{"compound": "monoclinic HfO2", "space_group": "P21/c", "system": "interstitial C, charge +2, atom: O with 1 C at 1.32 Å and 3 Hf at 2.25 to 2.49 Å, 1.3 Å from the defect", "method": "PBEsol ΔSCF on r²SCAN geometries", "remark": "such values missed their lab check", "O 1s core-level shift relative to the same site in the perfect crystal [eV]": 3.43, "O 1s binding energy minus its site-averaged value in the defect-free lattice [eV]": 3.20}